DFT results

LAK on r2SCAN geometries predicts that an O atom (bonded to 2 Ga and 1 Zn; 2.40 Å from the defect) at an O vacancy holding one H (charge -1; as H on metal; the missing O was bonded to 1 In and 2 Ga; nearest metals In at 1.6 Å, Ga at 1.7 Å, Ga at 2.0 Å, Zn at 3.4 Å and In at 3.8 Å) in amorphous In-Ga-Zn-O (In:Ga:Zn = 1:2:1) (remark: such values missed their lab check; a learned potential made the glass; metals trap two of the electrons, and in HSE06 such forms are almost never as stable as charge +1) has a quadrupole coupling C_Q of ¹⁷O of 4.38 MHz.
HSE06 on r2SCAN geometries gives an O atom (bonded to 1 In, 1 Ga and 1 Zn at 1.91 to 2.13 Å) in amorphous InGaZnO4 (cooled at 3 K/ps) (defect-free, quenched sample 2) (remark: such values missed their lab check; a learned potential made the glass; the sign means little, as η is near 1) a quadrupole coupling C_Q of ¹⁷O of -2.96 MHz.
r2SCAN predicts that an O atom (bonded to 1 In, 1 Ga and 1 Zn; 3.09 Å from the defect) at an O vacancy (charge 0; the missing O was bonded to 1 In, 1 Ga and 1 Zn; nearest metals In at 1.1 Å, Zn at 1.8 Å, Ga at 2.9 Å, Zn at 3.1 Å and Zn at 3.3 Å) in amorphous In-Ga-Zn-O (In:Ga:Zn = 1:1:4) (remark: such values missed their lab check; a learned potential made the glass) has a quadrupole coupling C_Q of ¹⁷O of 4.34 MHz and a field-gradient asymmetry η of 0.55.
LAK on r2SCAN geometries predicts that an O atom (of a hydroxyl; neighbours Ga at 1.88 Å (which has 4 O), In at 2.15 Å (4 O); H at 0.966 Å; 0.97 Å from the defect) at interstitial H (charge -1; as a hydroxyl; nearest metals Ga at 2.4 Å, In at 2.6 Å, Zn at 2.9 Å, Ga at 3.1 Å and Ga at 3.3 Å) in amorphous In-Ga-Zn-O (In:Ga:Zn = 1:1:2) (remark: such values missed their lab check; a learned potential made the glass; metals trap two of the electrons, and in HSE06 such forms are almost never as stable as charge +1; includes a lasting rearrangement of the glass) has a quadrupole coupling C_Q of ¹⁷O of -7.25 MHz and a field-gradient asymmetry η of 0.66.
r2SCAN predicts that an O atom (bonded to 3 In at 2.09 to 2.15 Å) in amorphous In2O3 (defect-free, quenched sample 3) (remark: such values missed their lab check; a learned potential made the glass) has a quadrupole coupling C_Q of ¹⁷O of 4.89 MHz and a field-gradient asymmetry η of 0.60.
HSE06 on r2SCAN geometries gives an O atom (bonded to 2 In and 1 Ga; 2.72 Å from the defect) at interstitial H (charge -1; as H on metal; nearest metals Ga at 1.6 Å, Zn at 2.4 Å, In at 2.7 Å, In at 3.3 Å and In at 3.3 Å) in amorphous In-Ga-Zn-O (In:Ga:Zn = 2:1:1) (remark: such values missed their lab check; a learned potential made the glass; usually not the lowest form at this charge) a quadrupole coupling C_Q of ¹⁷O of 4.99 MHz.
LAK on r2SCAN geometries predicts that an O atom (bonded to 3 In; 2.77 Å from the defect) at an O vacancy holding one H (charge +1; as H on metal; the missing O was bonded to 3 In and 1 Zn; nearest metals In at 2.0 Å, Zn at 2.5 Å, In at 2.6 Å, In at 2.8 Å and In at 3.0 Å) in amorphous InZnO_x (In/Zn = 5/1) (remark: such values missed their lab check; a learned potential made the glass) has a quadrupole coupling C_Q of ¹⁷O of 5.08 MHz.
LAK on r2SCAN geometries gives an O atom (bonded to 2 In, 1 Ga and 1 Zn; 3.72 Å from the defect) at interstitial H (charge +1; as a hydroxyl; nearest metals In at 2.5 Å, In at 2.7 Å, In at 2.7 Å, In at 2.9 Å and Ga at 2.9 Å) in amorphous In-Ga-Zn-O (In:Ga:Zn = 3:2:1) (remark: such values missed their lab check; a learned potential made the glass) a quadrupole coupling C_Q of ¹⁷O of -1.64 MHz.
LAK on r2SCAN geometries predicts that an O atom (bonded to 1 Ga and 3 Zn at 1.81 to 2.20 Å) in amorphous Ga-Zn oxide (Ga:Zn = 1:5) (defect-free, quenched sample 1) (remark: such values missed their lab check; a learned potential made the glass) has a quadrupole coupling C_Q of ¹⁷O of 3.17 MHz.
r2SCAN predicts that an O atom (bonded to 2 In and 1 Ga; 3.37 Å from the defect) at interstitial H (charge +1; as a hydroxyl; nearest metals In at 2.4 Å, In at 2.6 Å, Ga at 2.7 Å, In at 3.1 Å and In at 3.3 Å) in amorphous In-Ga-Zn-O (In:Ga:Zn = 2:2:1) (remark: such values missed their lab check; a learned potential made the glass; includes a lasting rearrangement of the glass) has a quadrupole coupling C_Q of ¹⁷O of 5.23 MHz and a field-gradient asymmetry η of 0.31.
r2SCAN predicts that an O atom (bonded to 2 Ga and 1 Zn; 3.00 Å from the defect) at interstitial H (charge -1; as a hydroxyl; nearest metals Ga at 2.5 Å, Ga at 2.5 Å, Zn at 2.6 Å, Zn at 2.7 Å and Ga at 3.1 Å) in amorphous GaZnO_x (Ga/Zn = 2/1) (remark: such values missed their lab check; a learned potential made the glass; metals trap two of the electrons, and in HSE06 such forms are almost never as stable as charge +1; includes a lasting rearrangement of the glass) has a quadrupole coupling C_Q of ¹⁷O of 4.93 MHz and a field-gradient asymmetry η of 0.54.
HSE06 on r2SCAN geometries predicts that an O atom (bonded to 3 Ga; 1.86 Å from the defect) at interstitial H (charge -1; as a hydroxyl; nearest metals Ga at 2.5 Å, In at 2.6 Å, Ga at 2.7 Å, Ga at 3.0 Å and Ga at 3.1 Å) in amorphous InGaO_x (In/Ga = 1/5) (remark: such values missed their lab check; a learned potential made the glass; metals trap two of the electrons, and in HSE06 such forms are almost never as stable as charge +1) has a quadrupole coupling C_Q of ¹⁷O of 4.19 MHz.
r2SCAN predicts that an O atom (bonded to 1 Ga and 2 Zn; 3.81 Å from the defect) at an O vacancy (charge +2; the missing O was bonded to 1 Ga and 2 Zn; nearest metals Zn at 2.0 Å, Ga at 2.1 Å, Zn at 2.3 Å, In at 3.5 Å and Ga at 3.6 Å) in amorphous In-Ga-Zn-O (In:Ga:Zn = 4:2:3) (remark: such values missed their lab check; a learned potential made the glass; the sign means little, as η is near 1) has a quadrupole coupling C_Q of ¹⁷O of 2.86 MHz and a field-gradient asymmetry η of 0.95.
LAK on r2SCAN geometries predicts that an O atom (bonded to 2 In and 2 Zn; 3.64 Å from the defect) at an O vacancy holding one H (charge +1; as H on metal; the missing O was bonded to 2 In, 1 Ga and 1 Zn; nearest metals Zn at 1.8 Å, In at 2.0 Å, In at 2.1 Å, Ga at 2.8 Å and Ga at 3.5 Å) in amorphous In-Ga-Zn-O (In:Ga:Zn = 3:1:2) (remark: such values missed their lab check; a learned potential made the glass) has a quadrupole coupling C_Q of ¹⁷O of 2.38 MHz.
LAK on r2SCAN geometries predicts that an O atom (bonded to 2 Ga and 1 Zn; to 2 Ga and 2 Zn without the defect; 2.81 Å from the defect) at an O vacancy holding two H (charge +2; as one H on metal and a hydroxyl; the missing O was bonded to 1 In, 1 Ga and 1 Zn; nearest metals Ga at 2.1 Å, Zn at 2.5 Å, In at 2.7 Å, Zn at 3.3 Å and Ga at 3.5 Å) in amorphous In-Ga-Zn-O (In:Ga:Zn = 1:3:6) (remark: such values missed their lab check; a learned potential made the glass) has a quadrupole coupling C_Q of ¹⁷O of 3.39 MHz.
r2SCAN gives an O atom (bonded to 3 In and 1 Ga; to 2 In and 1 Ga without the defect; 3.63 Å from the defect) at interstitial H (charge -1; as a hydroxyl; nearest metals Ga at 2.4 Å, In at 2.6 Å, In at 2.7 Å, In at 2.8 Å and In at 3.2 Å) in amorphous In-Ga-Zn-O (In:Ga:Zn = 4:1:1) (remark: such values missed their lab check; a learned potential made the glass; metals trap two of the electrons, and in HSE06 such forms are almost never as stable as charge +1; includes a lasting rearrangement of the glass; the sign means little, as η is near 1) a quadrupole coupling C_Q of ¹⁷O of -3.58 MHz and a field-gradient asymmetry η of 0.92.
HSE06 on r2SCAN geometries gives an O atom (bonded to 4 Zn; 2.57 Å from the defect) at an O vacancy (charge +2; the missing O was bonded to 4 Zn; nearest metals Zn at 2.4 Å, Zn at 2.5 Å, Zn at 2.5 Å, Zn at 2.6 Å and Zn at 2.8 Å) in amorphous In-Zn oxide (In:Zn = 1:3) (remark: such values missed their lab check; a learned potential made the glass; the sign means little, as η is near 1) a quadrupole coupling C_Q of ¹⁷O of 2.62 MHz.
HSE06 on r2SCAN geometries predicts that an O atom (bonded to 2 In and 1 Zn; to 2 In and 2 Zn without the defect; 2.85 Å from the defect) at an O vacancy (charge +2; the missing O was bonded to 4 In; nearest metals In at 2.4 Å, In at 2.4 Å, In at 2.5 Å, In at 2.7 Å and Zn at 3.0 Å) in amorphous In-Zn oxide (In:Zn = 1:2) (remark: such values missed their lab check; a learned potential made the glass; the structure isn't a minimum in HSE06; the sign means little, as η is near 1) has a quadrupole coupling C_Q of ¹⁷O of 5.02 MHz.
r2SCAN gives an O atom (bonded to 2 In, 1 Ga and 1 Zn at 1.90 to 2.37 Å) in amorphous In-Ga-Zn oxide (In:Ga:Zn = 2:1:2) (defect-free, quenched sample 4) (remark: such values missed their lab check; a learned potential made the glass) a quadrupole coupling C_Q of ¹⁷O of -2.76 MHz and a field-gradient asymmetry η of 0.34.